DFT results

HSE06 ΔSCF on r²SCAN+rVV10 geometries run on clean β-Si₃N₄(0001) surface, surface Si atom (bonded to 4 N; 0.3 Å below the adsorbate-free surface's top heavy atom) beside reacted MoF6 (split into F3Mo (on N) and 3 × F (on Si)), areal coverage of 0.67 per square nanometer (remark: its lab check passed, but had no case like this; the surface is metastable, as it has a lower form; other products may be lower) finished: core-level Si 2p3/2 binding energy (from the vacuum level of the adsorbate-free surface, calibrated to one measured line) = 107.55 eV, core-level Si 2p3/2 binding-energy shift (relative to the substrate's own line) = 0.73 eV
HSE06 ΔSCF on r²SCAN+rVV10 geometries run on clean (100) surface of germanium with p(2×2) ordering of buckled dimers, Si atom (bonded to 3 H and N; one of 3 alike) of intact adsorbed trisilylamine, areal coverage of 0.78 per square nanometer (remark: its lab check passed, but had no case like this; at best metastable, as a reacted form is lower) finished: core-level Si 2p3/2 binding energy (from the vacuum level of the adsorbate-free surface, calibrated to one measured line) = 106.43 eV
r²SCAN ΔSCF on r²SCAN+rVV10 geometries run on amorphous SiO₂ with 4.1 Si-CH₃ groups/nm², surface Si atom (bonded to 2 O and C, and to O of the adsorbate; 0.1 Å below the adsorbate-free surface's top heavy atom) beside intact adsorbed OH, areal coverage of 0.69 per square nanometer (remark: its lab check passed, but had no case like this; one small patch, and a learned potential made the glass; at best metastable, as a reacted form is lower; a bond of the surface opens) finished: core-level Si 2p3/2 binding energy (from the vacuum level of the adsorbate-free surface, calibrated to one measured line) = 107.18 eV, core-level Si 2p3/2 binding-energy shift (relative to the substrate's own line) = -0.91 eV, initial-state part of the Si 2p3/2 shift (relative to the substrate's own line) = -1.02 eV, final-state (screening) part of the Si 2p3/2 shift (relative to the substrate's own line) = 0.11 eV
PBEsol ΔSCF on r²SCAN+rVV10 geometries run on bare Si(111) reconstructed 2×2 with adatoms and rest atoms, surface Si atom (bonded to 3 Si, and to C of the adsorbate; 1.1 Å below the adsorbate-free surface's top heavy atom; one of 2 alike) beside reacted InMe3 (split into CH3In (on Si) and 2 × CH3 (on Si)), areal coverage of 0.65 per square nanometer (remark: its lab check passed, but had no case like this; the real surface's full reconstruction is left out; other products may be lower) finished: core-level Si 2p3/2 binding energy (from the vacuum level of the adsorbate-free surface, calibrated to one measured line) = 104.27 eV, core-level Si 2p3/2 binding-energy shift (relative to the substrate's own line) = 0.05 eV
r²SCAN ΔSCF on r²SCAN+rVV10 geometries run on clean C54 TiSi₂(001) surface, Si atom (in C3H9Si; bonded to 3 C, and to Si and Ti of the surface) of reacted SiMe3(OMe) (split into C3H9Si (on Si and Ti) and CH3O (on Ti)), areal coverage of 0.64 per square nanometer (remark: its lab check passed, but had no case like this; the thin slab distorts; the surface is metastable, as it has a lower form; other products may be lower) finished: core-level Si 2p3/2 binding energy (from the Fermi level, calibrated to one measured line) = 100.09 eV, core-level Si 2p3/2 binding-energy shift (relative to the substrate's own line) = 1.12 eV, initial-state part of the Si 2p3/2 shift (relative to the substrate's own line) = 0.32 eV, final-state (screening) part of the Si 2p3/2 shift (relative to the substrate's own line) = 0.80 eV
PBEsol ΔSCF on r²SCAN+rVV10 geometries run on uncovered (100) face of Si₀.₅Ge₀.₅, reconstructed into asymmetric dimers with primitive (2×2) periodicity, surface Si atom (bonded to Si and 2 Ge, and to C of the adsorbate; 0.5 Å below the adsorbate-free surface's top heavy atom) beside intact adsorbed hexafluorobutadiene, areal coverage of 0.82 per square nanometer (remark: its lab check passed, but had no case like this; one random arrangement of the alloy) finished: core-level Si 2p3/2 binding energy (from the vacuum level of the adsorbate-free surface, calibrated to one measured line) = 104.39 eV, core-level Si 2p3/2 binding-energy shift (relative to the substrate's own line) = 0.09 eV
HSE06 ΔSCF on r²SCAN+rVV10 geometries run on fluorinated wurtzite ZnO(101̄0) with 11.9 F per nm², Si atom (in Cl3Si; bonded to 3 Cl, and to O of the surface) of reacted SiCl4 (split into Cl3Si (on O) and Cl (on Zn)), areal coverage of 0.75 per square nanometer (remark: its lab check passed, but had no case like this; the surface is metastable, as it has a lower form; other products may be lower) finished: core-level Si 2p3/2 binding energy (from the vacuum level of the adsorbate-free surface, calibrated to one measured line) = 110.17 eV
r²SCAN ΔSCF on r²SCAN+rVV10 geometries run on bare NiSi(010), in the setting Pnma, whose b is the shortest axis, surface Si atom (bonded to 4 Ni and Si, and to C and B of the adsorbate; level with the adsorbate-free surface's top heavy atom) beside intact adsorbed BMe3, coverage 0.89 per nm² (remark: its lab check passed, but had no case like this; the thin slab distorts; the surface is metastable, as it has a lower form) finished: core-level Si 2p3/2 binding energy (from the Fermi level, calibrated to one measured line) = 100.07 eV, core-level Si 2p3/2 binding-energy shift (relative to the substrate's own line) = 0.50 eV, initial-state part of the Si 2p3/2 shift (relative to the substrate's own line) = 0.44 eV, final-state (screening) part of the Si 2p3/2 shift (relative to the substrate's own line) = 0.06 eV
r²SCAN ΔSCF on r²SCAN+rVV10 geometries run on clean (110) surface of tantalum, Si atom (in H3NSi3; bonded to H and N, and to 2 Ta of the surface) of reacted trisilylamine (split into H3NSi3 (on Ta) and 6 × H (on Ta)), areal coverage of 0.81 per square nanometer (remark: its lab check passed, but had no case like this; other products may be lower) finished: core-level Si 2p3/2 binding energy (from the Fermi level, calibrated to one measured line) = 99.44 eV
r²SCAN ΔSCF on r²SCAN+rVV10 geometries run on clean (0001) surface of ruthenium, Si atom (bonded to 2 H and 2 N) of intact adsorbed SiH2(NEt2)2, areal coverage of 0.63 per square nanometer (remark: its lab check passed, but had no case like this; at best metastable, as a reacted form is lower; a charge-transfer final state, so the main line may lie higher) finished: core-level Si 2p3/2 binding energy (from the Fermi level, calibrated to one measured line) = 101.14 eV
r²SCAN ΔSCF on r²SCAN+rVV10 geometries run on p(2×2)-O/Ir(111) (0.25 ML, fcc hollow), Si atom (bonded to 3 H and N) of intact adsorbed SiH3(NMe2), areal coverage of 0.98 per square nanometer (remark: its lab check passed, but had no case like this; at best metastable, as a reacted form is lower) finished: core-level Si 2p3/2 binding energy (from the Fermi level, calibrated to one measured line) = 100.61 eV